Crystal & Space group & Case & lab value & Theory & Remark & Result \\
\hline
LaFeC & P4/nmm & - & - & DFT-HSE06 & - & average volume per atom 17.2 Å3/atom \\
intermetallic Pt3Ni2Au & P4/mmm, No. 123 & at 5 GPa & - & DFT-HSE06 & - & average DOS within approximately ±0.2 eV of the Fermi level 0.357 states/eV per atom; electron spin polarization in an energy window around E_F -27.64 %; largest atomic spin magnetic moment 1.302 μB \\
KNa2Sb (potassium sodium antimonide) & Fm-3m, No. 225 & - & band gap = 1.0 eV & WC & - & computed energy band gap 0.77 eV \\
SnGe5 (tin germanide) & Imm2, No. 44 & +1.5% biaxial strain in the (010) plane & - & HSEsol & - & strain energy 5.375 meV atom⁻¹; mean in-plane normal stress in the tension-positive convention 2.312 GPa \\
KLaBaF6 & P-6 & on the lattice of KLaPbF6 & - & RS-DDH & - & computed energy band gap 11.62 eV \\
CuAl2AsSe2 & I-4m2, No. 119 & - & - & DFT-r2SCAN & - & directional harmonic mean hole mass ⟨1/m_h*⟩⁻¹ 0.450 m0 \\
KRbI2BrCl & P1, No. 1 & - & - & PET-MAD-S 1.6 (machine-learned potential) & - & enthalpy of formation -1.52 eV per atom \\
BaScPt2Zn & I-4m2 & - & - & DFT-HSE06 & - & average DOS within approximately ±0.2 eV of the Fermi level 0.454 states/eV per atom \\
BAl3Sb4 & R3m, No. 160 & - & - & DFT-r2SCAN & without LO-TO splitting & maximum zone-center phonon frequency (no LO-TO splitting) 544 1/cm \\
Al4SbBi3 & P-43m & - & - & DFT-HSE06 & - & lowest q = 0 optical phonon frequency ν_opt (minus sign if imaginary) 47.69 1/cm \\
Ti4CuInC2 (titanium copper indium carbide) & P-6m2, No. 187 & - & - & MS-B86bl & - & average DOS within approximately ±0.2 eV of the Fermi level 0.741 states/eV per atom \\
Cd2Sn2As2BiSb & C2 & +2.4% uniaxial strain along [100] & - & DFT-r2SCAN & doubtful: the gap is so narrow that the bands may be crossed or inverted & computed energy band gap 0.03 eV \\
intermetallic Mg2NbRh4In & P4/mmm, No. 123 & - & - & DFT-PBEsol & - & enthalpy of formation -0.55 eV per atom \\
AlIn2AuO6 (aluminum indium gold oxide) & P-1, No. 2 & - & - & DFT-PBEsol & doubtful & directional harmonic mean hole mass ⟨1/m_h*⟩⁻¹ 1.917 m0 \\
Ag2Au2TeSe & Cmm2, No. 35 & - & - & vdW-DF3-opt1 & doubtful: the cell and its end members may not have kept one structure & mixing energy relative to Ag4TeSe and Au4TeSe in the P4mm structure -31.81 meV atom⁻¹ \\
ZnCd2 & Fm-3m & on the lattice of ZnSn2 & - & optB88-vdW & doubtful & average DOS within approximately ±0.2 eV of the Fermi level 0.427 states/eV per atom; average electron speed at the Fermi level 10.97 10⁵ m/s \\
NiZnAl & Imma & - & - & PET-OMat-S (machine-learned potential) & - & lowest q = 0 optical phonon frequency ν_opt (minus sign if imaginary) 118.9 1/cm \\
Ga4Sb3P & P-43m, No. 215 & -4.5% uniaxial strain along [111] & - & DFT (LDA) & - & lowest q = 0 optical phonon frequency ν_opt (minus sign if imaginary) 53.45 1/cm \\
CaMnSi2O6 & R-3, No. 148 & -3% uniaxial strain along [11-20] & - & LC-ωPBE & - & largest atomic spin magnetic moment 4.453 μB; strain energy 4.143 meV atom⁻¹; stress along the uniaxial loading direction (positive for tension) -3.418 GPa \\
La3Y3Bi3Te2Se & Cm, No. 8 & at 3 GPa & - & DFT-r2SCAN & - & average volume per atom 30.6 Å3/atom \\
MoGaB4 (molybdenum gallium boride) & Immm, No. 71 & - & - & DFT-PBEsol & - & enthalpy of formation 0.03 eV per atom \\
Mn2WSi & Ama2 & - & - & DFT-PBEsol & - & average DOS within approximately ±0.4 eV of the Fermi level 1.061 states/eV per atom; arithmetic mean of the Voigt and Reuss shear moduli 121.4 GPa; VRH-averaged elastic modulus E 318.4 GPa; maximum phonon frequency at Γ (simulation cell) 388.8 1/cm; mixing energy relative to Mn3Si and W3Si in the Pm-3n structure 33.77 meV atom⁻¹; Poisson's ratio (Voigt–Reuss–Hill average) 0.311 \\
intermetallic FeCo4Mn & P6/mmm, No. 191 & +2.4% uniaxial strain along [0001], other dimensions held & - & SevenNet-0 (machine-learned potential) & - & strain energy 5.700 meV atom⁻¹; stress along the uniaxial loading direction (positive for tension) 6.760 GPa \\
Al3InS2Se4 & P1, No. 1 & - & - & DFT (LDA) & - & enthalpy of formation -0.86 eV per atom \\
In3N2P & P3m1, No. 156 & +1% uniaxial strain along [11-20] & - & mBEEF & - & average DOS within approximately ±0.4 eV of the Fermi level 0.062 states/eV per atom \\
stannite Cu2ZnSiTe4 & I-42m, No. 121 & +1.5% uniaxial strain along [110] & - & DFT-r2SCAN & - & lowest q = 0 optical phonon frequency ν_opt (minus sign if imaginary) 57.07 1/cm \\
rhodium monoboride & I4/mmm, No. 139 & - & - & DFT-PBEsol & doubtful: it relaxed to a cell whose proportions differ from the given one's by over 8% & computed energy band gap 0.00 eV \\
Cs2CaTe2 (cesium calcium telluride) & Ibam, No. 72 & - & - & DFT-r2SCAN & - & volumetric mass density 3.676 g/cm³; average nearest-neighbor distance 3.371 Å; cell parameter a 8.442 Å; lattice parameter b 15.48 Å; cell length c 7.755 Å; avg. NN distance at the Te site (2 neighbors) 3.054 Å \\
YCuS2 (yttrium copper sulfide) & P3m1, No. 156 & on the lattice of YCuSe2 & - & DFT-HSE06 & - & computed lowest direct band-gap energy E_dir 2.940 eV \\
B2PAs & Pmc21 & +1.2% biaxial strain in the (001) plane & - & DFT-PBEsol & - & strain energy 4.678 meV atom⁻¹; mean in-plane normal stress in the tension-positive convention 4.878 GPa \\
Y3Au2In & P4/mmm & -2% biaxial strain in the (100) plane & - & DFT-HSE06 & - & average volume per atom 23.8 Å3/atom \\
PbSi2CGe2 & P3m1 & +1% biaxial strain in the (11-20) plane & - & PET-OMat-S (machine-learned potential) & - & lowest q = 0 optical phonon frequency ν_opt (minus sign if imaginary) 55.91 1/cm \\